DFT results

r2SCAN+D3(BJ) gives Cu2 K1 Na1 Se1 Te1 [No. 12] an enthalpy of formation of -0.69 eV/atom.

rSCAN gives C40 VSi2 [P6422] (remark: doubtful: it includes the strain energy of another functional's geometry) an enthalpy of formation of -0.45 eV/atom. As measured, it has a formation enthalpy of -30 kcal/mol (298 K).

GGA-PBEsol predicts that K4 Li4 S1 Se1 Te2 [No. 107] has an enthalpy of formation of -1.14 eV/atom.

PET-OMAD-S (machine-learned potential) predicts that Cd1 Pb1 S3 Se1 Sn2 [No. 6] has an enthalpy of formation of -0.47 eV/atom.

SevenNet-0 (machine-learned potential) predicts that SrCu3Zn2 [P6/mmm] has an enthalpy of formation of -0.14 eV/atom.

LDA predicts that C4 Ge2 Pb5 Sn1 [No. 1] has an enthalpy of formation of 1.06 eV/atom.

r2SCAN+rVV10 predicts that TlInCd2F4Cl2 [I4mm] has an enthalpy of formation of -1.89 eV/atom.

GGA-PBEsol predicts that TlPF6 (thallous hexafluorophosphate) [No. 166] has an enthalpy of formation of -2.52 eV/atom.

BEEF-vdW predicts that Al1 Hf1 Zr1 [No. 194] has an enthalpy of formation of -0.31 eV/atom.

LDA gives As1 Ca1 N1 Ni1 [No. 129] an enthalpy of formation of -0.87 eV/atom.

GAM predicts that Au2 Sr1 Zn2 Zr1 [No. 164] has an enthalpy of formation of -0.19 eV/atom.

r2SCAN+SOC predicts that OsPdSb [F-43m] has an enthalpy of formation of 0.32 eV/atom.

r²SCAN predicts that Ge1 K1 Sb1 [No. 156] has an enthalpy of formation of -0.33 eV/atom.

r2SCAN+rVV10 gives PdCu7 [Fm-3m] an enthalpy of formation of -0.04 eV/atom.

SCAN+rVV10 gives Ba3Lu2O6 [I4/mmm] (remark: doubtful: it includes the strain energy of another functional's geometry) an enthalpy of formation of -3.38 eV/atom.

r2SCAN+rVV10 predicts that Ca1 Cu1 Y1 Zn1 [No. 216] has an enthalpy of formation of -0.19 eV/atom.